RPBE + dilute-defect thermodynamics with r2SCAN vibrations run on tantalum trialuminide (Al3Ta) (No. 139), Va_Al center, site of multiplicity 2 and symmetry 4/mmm, D022 structure (remark: the same calculation in r2SCAN missed its lab check on diffusion in compounds) finished: log10 ceq (per lattice site) at 400 °C, stoichiometric composition = -10.2, log10 ceq (per lattice site) at 400 °C, Al-rich by 0.2 at.% = -12.0, log10 ceq (per lattice site) at 400 °C, Ta-rich by 0.2 at.% = -8.8
PBEsol + dilute-defect thermodynamics with r2SCAN vibrations run on dipalladium silicide (Pd2Si) (No. 189), Pd_Si center, site of multiplicity 1 and symmetry -62m (remark: not checked against measurements; the vibrations may not be converged with the k-points; the crystal distorts easily, so it may depend on the cell; may be far off, as the crystal is nearly unstable) finished: log10 ceq (per lattice site) at 400 °C, stoichiometric composition = -27.7, log10 ceq (per lattice site) at 400 °C, Pd-rich by 0.2 at.% = -16.7, log10 ceq (per lattice site) at 400 °C, Si-rich by 0.2 at.% = -38.9
RPBE + dilute-defect thermodynamics with r2SCAN vibrations run on pentatitanium trisilicide (Ti5Si3) (No. 193), Ti_i center, in an open site, not as a dumbbell, lowest such form found (remark: not checked against measurements) finished: log10 ceq (per lattice site) at 400 °C, stoichiometric composition = -20.4, log10 ceq (per lattice site) at 400 °C, Si-rich by 0.2 at.% = -25.3, log10 ceq (per lattice site) at 400 °C, Ti-rich by 0.2 at.% = -17.3
RPBE + dilute-defect thermodynamics with r2SCAN vibrations run on PdSi (Pnma), Si vacancy (remark: the same calculation in r2SCAN missed its lab check on diffusion in compounds) finished: log10 ceq (per lattice site) at 400 °C, stoichiometric composition = -6.0, log10 ceq (per lattice site) at 400 °C, Pd-rich by 0.2 at.% = -2.4, log10 ceq (per lattice site) at 400 °C, Si-rich by 0.2 at.% = -8.7
r2SCAN + dilute-defect thermodynamics with r2SCAN vibrations run on hafnium monosilicide (HfSi) (No. 62), Hf_Si center (remark: not checked against measurements) finished: log10 ceq (per lattice site) at 400 °C, stoichiometric composition = -37.2, log10 ceq (per lattice site) at 400 °C, Hf-rich by 0.2 at.% = -9.2, log10 ceq (per lattice site) at 400 °C, Si-rich by 0.2 at.% = -58.3
PBEsol + dilute-defect thermodynamics with r2SCAN vibrations run on titanium disilicide (TiSi2) (No. 63), Va_Si center, site of multiplicity 4 and symmetry m2m, lowest such form found (remark: the same calculation in r2SCAN missed its lab check on diffusion in compounds) finished: log10 ceq (per lattice site) at 400 °C, stoichiometric composition = -7.6, log10 ceq (per lattice site) at 400 °C, Si-rich by 0.2 at.% = -10.3, log10 ceq (per lattice site) at 400 °C, Ti-rich by 0.2 at.% = -3.4
r2SCAN + dilute-defect thermodynamics with r2SCAN vibrations run on Ni2Al3 (No. 164), Ni_i center, in an open site, not as a dumbbell, lowest such form found (remark: not checked against measurements) finished: log10 ceq (per lattice site) at 400 °C, stoichiometric composition = -4.2, log10 ceq (per lattice site) at 400 °C, Al-rich by 0.2 at.% = -5.3, log10 ceq (per lattice site) at 400 °C, Ni-rich by 0.2 at.% = -2.5
RPBE + dilute-defect thermodynamics with r2SCAN vibrations run on ditantalum silicide (Ta2Si) (No. 140), Ta substituting for Si and paired with an Si self-interstitial, lowest such form found (remark: not checked against measurements) finished: log10 ceq (per lattice site) at 400 °C, stoichiometric composition = -48.1, log10 ceq (per lattice site) at 400 °C, Si-rich by 0.2 at.% = -52.7, log10 ceq (per lattice site) at 400 °C, Ta-rich by 0.2 at.% = -41.4
RPBE + dilute-defect thermodynamics with r2SCAN vibrations run on scandium trialuminide (Al3Sc) (No. 221), Sc_Al center (remark: not checked against measurements) finished: log10 ceq (per lattice site) at 400 °C, stoichiometric composition = -10.0, log10 ceq (per lattice site) at 400 °C, Al-rich by 0.2 at.% = -17.6, log10 ceq (per lattice site) at 400 °C, Sc-rich by 0.2 at.% = -2.7
r2SCAN + dilute-defect thermodynamics with r2SCAN vibrations run on Cu3Al (No. 59), Cu_i center, Cu-Cu dumbbell on Cu's site, oriented about ⟨10-1⟩, with the a axis shorter than b (remark: not checked against measurements) finished: log10 ceq (per lattice site) at 400 °C, stoichiometric composition = -21.0, log10 ceq (per lattice site) at 400 °C, Al-rich by 0.2 at.% = -21.1, log10 ceq (per lattice site) at 400 °C, Cu-rich by 0.2 at.% = -20.9
PBEsol + dilute-defect thermodynamics with r2SCAN vibrations run on rhodium aluminide (RhAl) (No. 221), Al_Rh center (remark: not checked against measurements) finished: log10 ceq (per lattice site) at 400 °C, stoichiometric composition = -22.7, log10 ceq (per lattice site) at 400 °C, Al-rich by 0.2 at.% = -10.7, log10 ceq (per lattice site) at 400 °C, Rh-rich by 0.2 at.% = -34.5
r2SCAN + dilute-defect thermodynamics with r2SCAN vibrations run on diplatinum silicide (Pt2Si) (No. 139), Si_Pt center (remark: not checked against measurements) finished: log10 ceq (per lattice site) at 400 °C, stoichiometric composition = -20.7, log10 ceq (per lattice site) at 400 °C, Pt-rich by 0.2 at.% = -30.9, log10 ceq (per lattice site) at 400 °C, Si-rich by 0.2 at.% = -2.8
RPBE + dilute-defect thermodynamics with r2SCAN vibrations run on rhodium monosilicide (RhSi) (No. 62), Va_Rh center (remark: the same calculation in r2SCAN missed its lab check on diffusion in compounds) finished: log10 ceq (per lattice site) at 400 °C, stoichiometric composition = -14.1, log10 ceq (per lattice site) at 400 °C, Rh-rich by 0.2 at.% = -23.0, log10 ceq (per lattice site) at 400 °C, Si-rich by 0.2 at.% = -6.3
RPBE + dilute-defect thermodynamics with r2SCAN vibrations run on trinickel silicide (Ni3Si) (No. 221), Si substituting for Ni and paired with an Ni self-interstitial, lowest such form found (remark: not checked against measurements; uses lower magnetic states in which it wasn't relaxed) finished: log10 ceq (per lattice site) at 400 °C, stoichiometric composition = -22.8, log10 ceq (per lattice site) at 400 °C, Ni-rich by 0.2 at.% = -26.2, log10 ceq (per lattice site) at 400 °C, Si-rich by 0.2 at.% = -19.3
PBEsol + dilute-defect thermodynamics with r2SCAN vibrations run on pentatungsten trisilicide (W5Si3) (No. 140), Va_Si center, site of multiplicity 8 and symmetry m.2m (remark: the same calculation in r2SCAN missed its lab check on diffusion in compounds) finished: log10 ceq (per lattice site) at 400 °C, stoichiometric composition = -13.7, log10 ceq (per lattice site) at 400 °C, Si-rich by 0.2 at.% = -17.4, log10 ceq (per lattice site) at 400 °C, W-rich by 0.2 at.% = -11.9
RPBE + dilute-defect thermodynamics with r2SCAN vibrations run on Al8Mo3 (No. 12), Al_i center, in an open site, not as a dumbbell, lowest such form found, cell with β = 101° (remark: not checked against measurements) finished: log10 ceq (per lattice site) at 400 °C, stoichiometric composition = -24.4, log10 ceq (per lattice site) at 400 °C, Al-rich by 0.2 at.% = -21.7, log10 ceq (per lattice site) at 400 °C, Mo-rich by 0.2 at.% = -26.8
PBEsol + dilute-defect thermodynamics with r2SCAN vibrations run on Al4Ca (I4/mmm), Ca vacancy (remark: the same calculation in r2SCAN missed its lab check on diffusion in compounds) finished: log10 ceq (per lattice site) at 400 °C, stoichiometric composition = -7.9, log10 ceq (per lattice site) at 400 °C, Al-rich by 0.2 at.% = -6.1, log10 ceq (per lattice site) at 400 °C, Ca-rich by 0.2 at.% = -16.5
RPBE + dilute-defect thermodynamics with r2SCAN vibrations run on Pd2Al3 (No. 164), Va_Pd center (remark: the same calculation in r2SCAN missed its lab check on diffusion in compounds) finished: log10 ceq (per lattice site) at 400 °C, stoichiometric composition = -6.7, log10 ceq (per lattice site) at 400 °C, Al-rich by 0.2 at.% = -6.2, log10 ceq (per lattice site) at 400 °C, Pd-rich by 0.2 at.% = -7.5
RPBE + dilute-defect thermodynamics with r2SCAN vibrations run on ScAl (No. 221), Sc substituting for Al and paired with an Al self-interstitial, lowest such form found (remark: not checked against measurements) finished: log10 ceq (per lattice site) at 400 °C, stoichiometric composition = -21.6, log10 ceq (per lattice site) at 400 °C, Al-rich by 0.2 at.% = -23.1, log10 ceq (per lattice site) at 400 °C, Sc-rich by 0.2 at.% = -20.3
r2SCAN + dilute-defect thermodynamics with r2SCAN vibrations run on titanium monosilicide (TiSi) (No. 62), Va_Ti center (remark: this method missed its lab check on diffusion in compounds; uses lower magnetic states in which it wasn't relaxed) finished: log10 ceq (per lattice site) at 400 °C, stoichiometric composition = -16.4, log10 ceq (per lattice site) at 400 °C, Si-rich by 0.2 at.% = -5.2, log10 ceq (per lattice site) at 400 °C, Ti-rich by 0.2 at.% = -26.9
r2SCAN + dilute-defect thermodynamics with r2SCAN vibrations run on Al2La (No. 227), Al_La center (remark: not checked against measurements) finished: log10 ceq (per lattice site) at 400 °C, stoichiometric composition = -11.9, log10 ceq (per lattice site) at 400 °C, Al-rich by 0.2 at.% = -2.7, log10 ceq (per lattice site) at 400 °C, La-rich by 0.2 at.% = -24.4
PBEsol + dilute-defect thermodynamics with r2SCAN vibrations run on Al2Ti (No. 65), Va_Ti center, with the a axis shorter than b (remark: the same calculation in r2SCAN missed its lab check on diffusion in compounds) finished: log10 ceq (per lattice site) at 400 °C, stoichiometric composition = -10.5, log10 ceq (per lattice site) at 400 °C, Al-rich by 0.2 at.% = -6.9, log10 ceq (per lattice site) at 400 °C, Ti-rich by 0.2 at.% = -14.2
r2SCAN + dilute-defect thermodynamics with r2SCAN vibrations run on scandium monosilicide (ScSi) (No. 63), Si_Sc center (remark: not checked against measurements) finished: log10 ceq (per lattice site) at 400 °C, stoichiometric composition = -20.4, log10 ceq (per lattice site) at 400 °C, Sc-rich by 0.2 at.% = -45.9, log10 ceq (per lattice site) at 400 °C, Si-rich by 0.2 at.% = -2.7